1. tetragonal ThSrSb (space group I4/mmm, no. 139): r2SCAN+rVV10 ΔHf -0.90 eV atom⁻¹
2. triclinic BiAs3O6 (space group P-1, no. 2): HSE06 hybrid DFT calculated Eg (direct) 3.74 eV, calculated fundamental gap including spin–orbit effects 3.54 eV, calculated density 4.75 g/cc, signed distance to the hull of all other phases (positive above) 37 meV per atom
3. orthorhombic InSrBS4 (space group I222, no. 23): HSEsol calculated E_gap 3.47 eV
4. Ca2RuNbO6 (space group P21/c), (011) surface: r2SCAN meta-GGA r2SCAN energy change on adsorption of CH4 without dissociation -0.23 eV
5. orthorhombic MnVP (space group Pnma, no. 62), (013) facet: r2SCAN+rVV10 E_vac − EF 4.21 eV
6. tetragonal CdHf (space group P4/nmm, no. 129), (001) facet: r2SCAN meta-GGA E_vac − EF 3.55 eV
7. orthorhombic Mg2Cu8Li2As4S13 (space group I222, no. 23): r2SCAN meta-GGA calculated E_gap 1.60 eV
8. cubic RuFe3 (space group Fm-3m, no. 225), (110) facet, slab: large: the study of adsorption in BEEF-vdW (on RPBE's structures) BEEF-vdW ensemble spread of the N* binding energy 0.26 eV, BEEF-vdW ensemble spread of the O* binding energy 0.21 eV, BEEF-vdW ensemble uncertainty in the adsorption energy difference between N and O 0.22 eV